First-principles data

compound & symmetry & case & theory & remark & result \\
\hline
Sr$_2$GeTe$_4$ & Ama2 & - & DFT-r2SCAN & - & a 11.20 Å; b-axis length 11.39 Å; cell parameter along the c axis 7.989 Å \\
WMoC2 & Imm2 & S substituting for C (next to 4 Mo and 2 W), 1 in 16 & DFT-r2SCAN & - & a 2.933 Å; b-axis length 11.40 Å; cell parameter along the c axis 5.079 Å; average distance from the dopant site to its 6 nearest neighbors 2.297 Å; ΔV/V (per-atom volumes) 2.269 % \\
V$_3$Te$_2$ & I4/mmm & - & r2SCAN+D3(BJ) & - & a 3.270 Å; cell parameter along the c axis 17.70 Å \\
TaCu & - & (101) thin film, ~10 Å thick ({221} of the parent cubic lattice) & DFT-PBEsol & - & a 2.781 Å; b-axis length 8.052 Å; ⟨d$_{NN}$⟩ 2.583 Å; height difference Δz between the highest and lowest atoms 9.380 Å \\
Ta2MoCN2 & Pm & - & DFT-r2SCAN & - & a 5.176 Å; b-axis length 2.889 Å; cell parameter along the c axis 5.233 Å; ρ 12.13 g/cc; ⟨d$_{NN}$⟩ 2.072 Å; average bond length from Mo to its 6 closest atoms 2.159 Å \\
Ta2NbVN4 & P-6m2 & Mn substituting for V, 1 in 4 & DFT-r2SCAN & doubtful & a 2.919 Å; cell parameter along the c axis 11.27 Å; average distance from the dopant site to its 6 nearest neighbors 2.210 Å; ΔV/V (per-atom volumes) 1.004 % \\
MgCdZn$_4$O$_6$ & Pm & In substituting for Mg, substituted fraction x = 1/4 & DFT-r2SCAN & - & a 5.702 Å; b-axis length 3.291 Å; cell parameter along the c axis 8.104 Å; average distance from the dopant site to its 4 nearest neighbors 2.089 Å; ΔV/V (per-atom volumes) 1.699 % \\
ordered In$_{0.5}$Ga$_{0.5}$P$_{0.75}$As$_{0.25}$ & Cm & Pb substituting for In (next to 4 P), substituted fraction x = 1/8 & DFT-r2SCAN & - & a 15.17 Å; b-axis length 4.055 Å; cell parameter along the c axis 7.025 Å; average distance from the dopant site to its 4 nearest neighbors 2.678 Å; ΔV/V (per-atom volumes) 1.445 % \\